Formula & Case & Method & Remark & Result \\
\hline
a shorted capacitor of tetragonal (P4mm) PbTiO3 (001) between Rh-ended RhAl(001) electrodes & 16 cation planes thick, ending in TiO2 below and PbO above, CsCl-type RhAl strained to fit the film, abrupt single-domain model & PBEsol on r2SCAN+rVV10 geometries & not checked against measurements; the electrode is strained by up to 7.8% & areal energy difference ΔE/A (polarised up minus polarised down) -0.57 J m⁻² \\
layered Ruddlesden-Popper perovskite Ba₃Ti₂O₇ & biaxially strained (001) film, ε = -2%, space group I4/mmm & PBEsol & not checked against measurements & calculated energy band gap 1.98 eV \\
clean C54-TiSi₂(001) slab & surface Ti atom (bonded to 8 Si, and to Cl of the adsorbate; 0.1 Å above the adsorbate-free surface's top heavy atom; one of 2 alike) beside reacted Cl2 (split into 2 × Cl (on Ti)), coverage = 0.64/nm2 & r2SCAN ΔSCF on r2SCAN+rVV10 geometries & its lab check passed, but had no case like this; the thin slab distorts; the surface is metastable, as it has a lower form; other products may be lower & Ti 2p3/2 chemical shift referenced to the substrate's own Ti 2p3/2 line 0.95 eV; initial-state contribution to the Ti 2p3/2 core-level shift relative to the substrate peak 1.25 eV; final-state contribution to the Ti 2p3/2 core-level shift relative to the substrate peak -0.30 eV \\
polar orthorhombic ZrO₂ (space group Pca2_1) with 9.38% of the cations replaced by Y and 9.38% by V & zero external stress, one Zr₂₆Y₃V₃O₆₄ SQS supercell, one domain, index 1 for the long axis and 3 for the polar axis, pointing along P relative to fluorite & LDA & not checked against measurements & piezoelectric coefficient e31 -0.55 C/m2; piezoelectric coefficient e32 -1.25 C/m2; piezoelectric coefficient e15 -0.13 C/m2; piezoelectric coefficient e24 0.87 C/m2 \\
Ti + Au system (two neutral atoms in free space) & lowest-lying state found, measured from the free-atom dissociation limit & scalar-relativistic CCSD(T) & not checked against measurements & V(r = 1.6 Å) 9.827 eV; V(r = 1.8 Å) 2.932 eV; V(r = 2 Å) -0.286 eV; V(r = 2.2 Å) -1.728 eV \\
bare Mo(110) & reaction [C4H10O3P]* + Ru(tmm)(CO)3 → [C4H10O3P]Ru(tmm)(CO)2* + CO (Ru(tmm)(CO)3 = tricarbonyl(trimethylenemethane)ruthenium) at a full inhibitor layer of butylphosphonic acid (bound by BuPO3H2 → PC4H10O3* + ½ H2; 5.9 per nm²), 1.54 nm² cell, gas at 10 Pa & transition-state theory on optB88-vdW//r2SCAN+rVV10 & not checked against measurements; from a constrained structure, not a true saddle; with estimated vibrations & activation energy for reaction out of the adsorbed state from the Arrhenius equation at 250 °C 7.23 eV; log k (base 10, k in s⁻¹) for the surface reaction from the adsorbed state at 250 °C -58.9; log10 of the fraction of impinging molecules that react at 250 °C -73.3 \\
Wulff shape of non-polar orthorhombic (Pbcn) HfO2 & bare, built from the faces (001), (010), (011), (100), (101), (110), (111) & r2SCAN+rVV10 & not checked against measurements & area share of the (101) faces 4 % \\
H/Si(001)-(2×1) with one subsurface C atom under the active site & reaction Si2H6(g) + H* → SiH3* + SiH4(g) (exchange with a surface group; the molecule's Si atom gives one of its own H atoms to the leaving group, and takes the surface's) at a surface Si atom, 2.36 nm² simulation cell & r2SCAN+rVV10 & - & R(Si-Si) in the transition-state geometry, new bond 3.09 angstrom; distance between Si and H at the transition state, the shorter of two bonds the reaction forms 1.55 angstrom; distance between Si and H at the transition state, the longer of two bonds the reaction forms 2.14 angstrom; R(Si-Si) in the transition-state geometry, bond broken 2.61 angstrom; TS bond length of the shorter of the two Si–H bonds that are cleaved 1.52 angstrom; TS bond length of the longer of the two Si–H bonds that are cleaved 1.87 angstrom \\
polar orthorhombic ZrO₂ & point defect Nᵢ & r2SCAN & - & nearest-neighbour distance dNN of N (neighbour: Zr), charge -3 2.07 angstrom \\
amorphous Ta₂O₅ surface with an OH density of 4.7 nm⁻² & reaction O-H* + Hf(NMe2)4 → O-Hf(NMe2)3* + HNMe2 (Hf(NMe2)4 = tetrakis(dimethylamido)hafnium) at a full inhibitor layer of acetylacetone (enol) (bound by Hacac + OH* → C5H7O2* + H2O; 3.1 per nm²), lateral cell area 1.27 nm², under 10 Pa of gas & transition-state theory on rev-vdW-DF2//r2SCAN+rVV10 & not checked against measurements; from a constrained structure, not a true saddle; one patch of a glass that a learned potential made; the slab has a lower form; with estimated vibrations & activation energy for reaction out of the adsorbed state from the Arrhenius equation at 250 °C 0.70 eV; log k (base 10, k in s⁻¹) for the surface reaction from the adsorbed state at 250 °C 1.7; log10(k_−1/s⁻¹) for the reverse step at 250 °C 5.4; log10 of the fraction of impinging molecules that react at 250 °C -11.4 \\
a free-standing (111) film of 8 cation layers cut from polar orthorhombic (Pca21) Hf0.5Zr0.5O2 & polar axis c, Hf and Zr in alternate planes, with 4 × (O replaced by 2 F) on each face per 45 Å² cell & r2SCAN+rVV10 & not checked against measurements & effective coordination number (ECN) in cation layer 1, counting from the positively polarised face 6.5; effective coordination number (ECN) in cation layer 2, counting from the positively polarised face 6.6; effective coordination number (ECN) in cation layer 3, counting from the positively polarised face 6.6; effective coordination number (ECN) in cation layer 4, counting from the positively polarised face 6.6; effective coordination number (ECN) in cation layer 5, counting from the positively polarised face 6.6; effective coordination number (ECN) in cation layer 6, counting from the positively polarised face 6.5 \\
an isolated pair of neutral Mo and W atoms & lowest electronic state found & scalar-relativistic r2SCAN & - & energy of the next electron configuration found above the lowest at 0.9 Å separation 0.41 eV; energy of the next electron configuration found above the lowest at 1 Å separation 0.52 eV; energy of the next electron configuration found above the lowest at 1.1 Å separation 0.52 eV; energy of the next electron configuration found above the lowest at 1.2 Å separation 0.52 eV; energy of the next electron configuration found above the lowest at 1.3 Å separation 0.55 eV; energy of the next electron configuration found above the lowest at 1.4 Å separation 0.64 eV \\
amorphous In-Ga-Zn oxide (In:Ga:Zn = 3:1:2) & In atom (bonded to 6 O; 3.75 Å from the defect) at interstitial H (charge -1; as H on metal; nearest metals Zn at 1.8 Å, In at 1.8 Å, Ga at 2.3 Å, Zn at 2.6 Å and In at 3.5 Å) & r2SCAN & such values missed their lab check, which had only other elements; a learned potential made the glass; usually not the lowest form at this charge & ¹¹⁵In quadrupole coupling C_Q (eQV_zz/h) -64 MHz; ηQ 0.57 \\
dissociative electron attachment to gas-phase MoCl₅(SH) producing MoCl₅⁻ and SH & - & B2GP-PLYP-D3(BJ)//ωB97X-D3(BJ) & not checked against measurements & thermochemical threshold at 0 K -2.82 eV \\
an isolated pair of neutral Ir and Tl atoms & lowest electronic state found, head-on collision, by centre-of-mass energy & scalar-relativistic CCSD(T) & not checked against measurements; lacks spin-orbit coupling, which matters here; less sure, as one determinant describes the pair poorly & distance of closest approach at 1 eV 2.055 angstrom; distance of closest approach at 3 eV 1.958 angstrom; distance of closest approach at 10 eV 1.790 angstrom \\
AlN(101̄0) with all Al on-top sites singly occupied by NH₂ and all N on-top sites by H & band of the torsion of NH2 bonded to Al (mixed with the rock of NH2 bonded to Al; wag of NH2 bonded to Al; one mode per cell), slab model with a cell area of 0.9 nm² & rev-vdW-DF2 & not checked against measurements & IR band intensity per simulation cell (electric field along the surface normal) 14 km/mol \\
AlH2(dmap) adsorbed on Cu(111) & dmap: 1-dimethylamino-2-propoxide & optB88-vdW//rev-vdW-DF2 & the same calculation in rev-vdW-DF2 missed its lab check; some starts fell apart, so it may be short-lived & binding energy to the surface (negative if bound) -1.62 eV; ΔE_form, energy zero set by solid Al and CH₄, H₂O, NH₃ and H₂ gases 1.84 eV \\
polar orthorhombic ZrO₂ (space group Pca2_1) with 6.25% of the cations replaced by In and 6.25% by Ta & zero stress, one Zr₂₈In₂Ta₂O₆₄ SQS supercell, best unconstrained minimum-energy path found for switching 32 f.u. & r2SCAN & not checked against measurements & ferroelectric switching barrier 36.8 meV per formula unit \\
a-In–Ga–Zn–O with cation ratio In:Ga:Zn = 5:1:3 & In atom (bonded to 5 O at 2.10 to 2.14 Å), no defects, quench #3 & LAK on r2SCAN geometries & such values missed their lab check, which had only other elements; a learned potential made the glass & ¹¹⁵In quadrupole coupling C_Q (eQV_zz/h) 169 MHz \\
gas-phase dissociative ionization e⁻ + GaH2(SiMe3) → GaH(SiMe3) + H⁺ + 2 e⁻ & - & r2SCAN-D4//ωB97X-D3(BJ) & not checked against measurements & thermochemical threshold at 0 K 16.80 eV \\
aqueous [Al(HSO4)(H2O)5]²⁺ & octahedral, singlet, ligand bound by 1 sulfuryl O, protonated at sulfuryl O; ligand, in any protonation state: sulfate & B3LYP-D4/C-PCM with no outer waters & - & bond length from Al to the ligand's sulfuryl O 1.873 Å; shortest bond distance between aluminum and an aqua ligand 1.896 angstrom; d_max(Al–OH2) 1.945 angstrom \\
amorphous SiC:H with a hydrogen content of 42 at.% (simulation cell Si₄₀C₄₄H₆₀) & reaction Si-C + HF → Si-F + H-C of one molecule with one Si-C bond, at a 1.95 Å scissile bond chosen as representative, where the attacked silicon has 1 H and 3 C ligands and the leaving carbon binds 4 Si, its other bonds at 108°, 109° and 110° to this one & r2SCAN on r2SCAN+rVV10 geometries & the same calculation in r2SCAN+rVV10 missed its lab check on reaction energies; the glass is a bond-switching model & ΔE_rxn (vs. free molecule + empty glass, negative = favourable) -0.67 eV \\
OH-terminated α-cristobalite SiO₂(101) bearing 4.9 single Si–OH groups per square nanometer & C atom (in C6H18N3O3Sn; bonded to 3 H and N; one of 5 alike) of the adsorbed product of the step O-Sn(NMe2)3* + O3 → O-Sn(NMe2)2(NMeCH2-OOOH)* (earlier: Sn(NMe2)4 binds at O-H and loses NMe2 as HNMe2), coverage = 0.61/nm2 & r2SCAN ΔSCF on r2SCAN+rVV10 geometries & its lab check passed, but had no case like this; the product may have lower forms & EB(C 1s) (adsorbate-free surface E_vac = 0, calibrated to one experimental line) 291.37 eV \\
H_i defect in amorphous In-Ga-Zn oxide, cation ratio In:Ga:Zn = 1:2:1 & q = -1, H–Zn = 1.61 Å, H–In = 1.92 Å, nearest O at 2.33 Å from H & r2SCAN & a learned potential made the glass; this method's wavenumbers just missed their lab check & highest harmonic wavenumber of H 1679 cm^-1; Bader charge on H -0.45 e \\